DFT results

| Compound | Space group | System | Theory | Remark | Result |
|---|---|---|---|---|---|
| In$_2$GaSe$_2$S | - | ultrathin sheet, uniaxially strained by +1.5% along a shortest lattice vector, transverse dimensions unchanged | PBEsol | - | ionization energy 6.0 eV |
| Sr$_2$RuNbO$_6$ | I4/m, no. 87 | - | PBE | - | net magnetic moment 0.1 μB/atom |
| ordered Zr$_{0.25}$Ti$_{0.75}$O$_2$ | Immm, no. 71 | (001) plane strained biaxially by -1% | PBE | - | mean electron effective mass 0.96 m_e |
| Hf$_2$WVO$_8$ | C2/m, no. 12 | (001) plane strained biaxially by -2% | PBE | - | density of states within about 0.4 eV of the Fermi level 0.428 states/eV per atom; spin polarisation near the Fermi level 64.68 %; largest spin moment on one atom 2.061 μB; energy relative to the unstrained cell 8.218 meV/atom; mean in-plane stress, positive in tension -5.320 GPa |
| Ba$_2$SrZr$_3$O$_9$ | Cmmm, no. 65 | in the Ba$_2$SrTi$_3$O$_9$ lattice | PBEsol | - | mean distance to the nearest neighbour 2.126 Å; mean distance from the Zr site to its 6 nearest neighbours 1.974 Å |
| HfSTe | - | ultrathin sheet, -1.2% equibiaxial in-plane strain | PBE | - | density of states within about 0.2 eV of the Fermi level 0.279 states/eV per atom; energy relative to the unstrained cell 3.329 meV/atom; mean in-plane stress, positive in tension -0.918 N/m |
| TiSi2C2Sn | P3m1 | - | PBEsol | - | formation energy 0.3 eV/atom |
| PbZrNAs | P3m1, no. 156 | at a pressure of 4 GPa | r2SCAN | - | density of states within about 0.2 eV of the Fermi level 0.369 states/eV per atom; mean Fermi velocity 7.767 10⁵ m/s |
| PdTaNbS6 | - | sheet | PBE | - | density of states within about 0.2 eV of the Fermi level 0.164 states/eV per atom |
| Li2HfWO6 | R3 | +2.4% uniaxial strain along [0001] | PBE | doubtful | mean electron effective mass 1.32 m_e |
| Cd4SSe2Te | Pm | +2.25% biaxial strain in the (010) plane | HSE06 | - | calculated band gap 1.1 eV |
| MnCoNi$_2$ | Pmmm, no. 47 | - | WC | - | density of states within about 0.4 eV of the Fermi level 1.282 states/eV per atom; largest spin moment on one atom 2.933 μB |